Simulation summary

| Crystal | Symmetry | System | Method | Remark | Ionization energy [eV] |
|---|---|---|---|---|---|
| MnZnF4 | P21/c, #14 | (010) surface, 4.8 Å thick film | DFT (PBEsol) | not the ground state | 5.8 |
| BiSb3Se4Te2 | Cm | sheet, 1 layer | r2SCAN+D3(BJ)-ATM | - | 5.7 |
| Cd2SnSiP4 | I-4, #82 | (100) surface, 8.6 Å thick film | DFT (PBEsol) | - | 5.1 |
| BiAsS3 | Pnma, #62 | (010) surface, 3.8 Å thick film | hybrid DFT (HSE06) | - | 6.1 |
| TlGaO2 | Ima2, #46 | (010) surface, 4.0 Å thick film | DFT (r2SCAN) | - | 5.6 |
| Ag3GeS4 | Pmn21, #31 | (110) surface, 10.2 Å thick film | DFT (r2SCAN) | - | 5.9 |
| Mg2SeTe | P4/mmm, #123 | (110) surface, 17.1 Å thick film | DFT-LDA | - | 5.3 |
| CaMg2AsSb | P3m1, #156 | (11-20) surface, 13.5 Å thick film | HSEsol | - | 4.7 |
| MgBi2Te4 | R-3m | sheet, 2 layers | r2SCAN+rVV10 | - | 5.1 |
| Pb5CdS6 | P-3m1, #164 | (10-10) surface, 10.7 Å thick film | DFT (PBEsol) | - | 4.9 |
| Ca3SeC3 | P-6m2, #187 | (11-20) surface, 10.1 Å thick film | DFT (PBEsol) | - | 3.3 |
| AuSnSbTe3 | P21/m, #11 | (010) surface, 6.4 Å thick film | DFT (r2SCAN) | - | 4.9 |